Simulation summary

β-Si$_3$N$_4$(0001) surface terminated with 6.0 OH nm⁻² and 6.0 NH nm⁻², (cyclopentadienyl)trimethoxohafnium adsorbed, 1.50 nm² cell / transition-state theory on rev-vdW-DF2//r2SCAN+rVV10 (remark: not checked against measurements; the slab has a lower form) / Arrhenius E$_a$ for molecular desorption at 250 °C 0.96 eV / log10[k$_{des}$,mol (s⁻¹)] at 150 °C 10.4 / log10[k$_{des}$,mol (s⁻¹)] at 250 °C 12.6
a-SiO$_2$ (4.1 OH/nm²), TiCl4 adsorbed on a full inhibitor layer of acetic acid (bound by AcOH + OH* → C2H3O2* + H2O; 3.4 per nm²), less one molecule per cell,, 1.45 nm² cell / transition-state theory on r2SCAN+rVV10 (remark: not checked against measurements; one patch of a glass that a learned potential made; the slab has a lower form; with estimated vibrations) / Arrhenius E$_a$ for molecular desorption at 250 °C 0.88 eV / log10(ν$_{des}$ / s⁻¹) for desorption of the intact molecule at 250 °C 16.9 / log10[k$_{des}$,mol (s⁻¹)] at 150 °C 6.4 / log10[k$_{des}$,mol (s⁻¹)] at 250 °C 8.5 / log10[k$_{des}$,mol (s⁻¹)] at 350 °C 9.8
bare Ru(0001), tricarbonyl(2,3-dimethylbutadiene)ruthenium adsorbed on a full inhibitor layer of bis(dimethylamino)dimethylsilane (bound by SiMe2(NMe2)2 → SiC6H17N2* + ½ H2; 1.9 per nm²), less one molecule per cell,, 1.57 nm² cell / transition-state theory on r2SCAN+rVV10 (remark: not checked against measurements; with estimated vibrations) / Arrhenius E$_a$ for molecular desorption at 250 °C 3.78 eV / log10(ν$_{des}$ / s⁻¹) for desorption of the intact molecule at 250 °C 19.8 / log10[k$_{des}$,mol (s⁻¹)] at 150 °C -25.3 / log10[k$_{des}$,mol (s⁻¹)] at 250 °C -16.7 / log10[k$_{des}$,mol (s⁻¹)] at 350 °C -10.8
clean W(110) surface, AlCl3 adsorbed on a full inhibitor layer of (dimethylamino)trimethylsilane (bound by SiMe3(NMe2) → SiC5H14N* + ½ H2; 2.0 per nm²), 1.48 nm² cell / transition-state theory on rev-vdW-DF2//r2SCAN+rVV10 (remark: not checked against measurements; with estimated vibrations) / Arrhenius E$_a$ for molecular desorption at 250 °C 1.16 eV / log10[k$_{des}$,mol (s⁻¹)] at 150 °C 2.8 / log10[k$_{des}$,mol (s⁻¹)] at 250 °C 5.5 / log10[k$_{des}$,mol (s⁻¹)] at 350 °C 7.3
a-Al$_2$O$_3$ (7.2 OH/nm²), bis(cyclopentadienyl)dihydridomolybdenum adsorbed, 1.11 nm² cell / transition-state theory on rev-vdW-DF2//r2SCAN+rVV10 (remark: not checked against measurements; one patch of a glass that a learned potential made; the slab has a lower form) / Arrhenius E$_a$ for molecular desorption at 250 °C 0.88 eV / log10[k$_{des}$,mol (s⁻¹)] at 150 °C 6.8 / log10[k$_{des}$,mol (s⁻¹)] at 250 °C 8.9 / log10[k$_{des}$,mol (s⁻¹)] at 350 °C 10.2 / log10[k$_{des}$,mol (s⁻¹)] at 450 °C 11.2
bare TiN(100), HfCl4 adsorbed on a full inhibitor layer of butylphosphonic acid (bound by BuPO3H2 → PC4H10O3* + ½ H2; 5.6 per nm²), less one molecule per cell,, 1.78 nm² cell / transition-state theory on r2SCAN+rVV10 (remark: not checked against measurements; with estimated vibrations) / Arrhenius E$_a$ for molecular desorption at 250 °C 0.37 eV / log10(ν$_{des}$ / s⁻¹) for desorption of the intact molecule at 250 °C 16.5 / log10[k$_{des}$,mol (s⁻¹)] at 150 °C 12.0 / log10[k$_{des}$,mol (s⁻¹)] at 250 °C 12.9
Si(100)-(2×1) with two H per dimer, one on each dimer atom, (2,4-dimethylpentadienyl)(ethylcyclopentadienyl)ruthenium adsorbed, 1.18 nm² cell / transition-state theory on rev-vdW-DF2//r2SCAN+rVV10 (remark: not checked against measurements; crowded by its periodic images) / Arrhenius E$_a$ for molecular desorption at 250 °C 0.52 eV / log10[k$_{des}$,mol (s⁻¹)] at 150 °C 11.5 / log10[k$_{des}$,mol (s⁻¹)] at 250 °C 12.7